First-principles data

HSE06 + a hydrogenic model with r²SCAN's band mass predicts that the Cu interstitial (Cuᵢ) in MgZn₃Se₄ (space group P4̄3m) (atomically ordered alloy) (remark: a lower state may be missing; less sure for a partly filled d or f shell; the host's gap may be too narrow; this method missed its lab check) has a (0/+1) donor level above the valence band of 2.61 eV and a donor ionization energy (0/+1) of 0.03 eV. r²SCAN molecular dynamics predicts that the recoil ejection of SiF3 from the surface of H-covered Si(110) (one H on each first-layer Si) after incorporating 4.8 HF units per nm² of surface (SiF₃ with 1 Si-Si bond to the surface given 5.905 eV of translational energy straight out along the normal, its Si starting 1.43 Å under the highest atom, single run in a 1.25 nm² cell at 0 K) has a potential energy change at 14.8 fs of 0.54 eV, a potential energy change at 29.8 fs of 1.33 eV, a potential energy change at 46.3 fs of 2.13 eV, a potential energy change at 65.8 fs of 2.90 eV, a potential energy change at 91.3 fs of 3.80 eV and a potential energy change at 125.8 fs of 4.70 eV. r²SCAN on HSE06 geometries predicts that F incorporated on the O sublattice next to Ga incorporated on the Al sublattice (F_{O}–Ga_{Al}) in theta-aluminum(III) oxide (charge 0, spin 1/2, on the Al site with 4 O at a mean 1.77 Å and the O site with 3 Al at a mean 1.83 Å, about Cs symmetry, nucleus: Ga with 3 O at 1.87 to 1.89 Å, part of the defect and with the most spin) (remark: this charge is never the stable one) has a ⁶⁹Ga quadrupolar coupling constant C_Q of 15.0 MHz and a Voronoi spin population of the atom of 0.453 electrons. r²SCAN+rVV10//rev-vdW-DF2 predicts that the reaction Rh(MeCp)(chd)* → Rh(MeCp)* + chd* on Rh(100) (chd: 1,3-cyclohexadiene) (remark: the same calculation in rev-vdW-DF2 missed its lab check; the path may rise further; only an estimate, as no saddle converged) has a transition-state energy referenced to the vapour-phase reactant of -1.73 eV. DFT-PBEsol gives molybdenum at the coincidence-lattice interface of iridium (111) with the nitrogen-terminated (111) face of TiN (one solute atom per 1.02 nm², with TiN strained 0.8% and 0.8% to fit a 16:13 surface-cell match at 13.9° rotation) (remark: not checked against measurements; an idealized interface, with no sites tried inside the TiN) a min E_seg vs. substitutional solute in bulk Ir (E_seg < 0: segregation favored) of -1.14 eV. r²SCAN on r²SCAN+rVV10 geometries predicts that the reaction Si-O + H2 → Si-H + H-O of one molecule with one Si-O bond in bond-switch-generated a-SiO₂ of normal density (single typical site: bond length 1.6 Å, Si under attack with 4 O neighbors, departing O with 2 Si neighbors and a bond angle of 147°) (remark: barely checked against measurements; the glass is a bond-switching model; probably about 0.2 eV too low, to judge by coupled cluster on molecules) has a reaction barrier measured from the free molecule and the empty glass of 2.97 eV and a reaction barrier measured from the molecule's most stable state beside the bond of 3.01 eV. HSE06 on r²SCAN geometries gives an H atom (neighbours Ga at 1.71 Å (which has 4 O), Ga at 1.76 Å (4 O); nearest O at 2.31 and 2.44 Å) at interstitial H (charge -1; as H on metal; nearest metals Ga at 1.7 Å, Ga at 1.8 Å, Ga at 2.7 Å, Ga at 3.2 Å and Ga at 3.2 Å) in amorphous InGaO_x (In/Ga = 1/5) (remark: such values missed their lab check, which had only other elements; a learned potential made the glass; usually not the lowest form at this charge) an electric quadrupole coupling constant C_Q of the ²H nucleus of -0.044 MHz and an electric-field-gradient (EFG) asymmetry η of 0.80. r²SCAN ΔSCF on r²SCAN+rVV10 geometries predicts that a Si atom (in Cl5Si2; bonded to 3 Cl and Si) of reacted Si2Cl6 (split into Cl5Si2 (on Al) and Cl (on Al)) on uncovered (111) face of aluminum (0.91 nm⁻² coverage) (remark: not checked against measurements; other products may be lower) has a Si 2p3/2 XPS shift, initial-state part (ref. Si bonded to 3 Cl and 1 Si in Si₂Cl₆ gas, Φ of adsorbate-free surface added) of -0.84 eV.